When the (110) surface of NbIrSn (F-43m) is calculated with r2SCAN, the workfunction is 4.45 eV.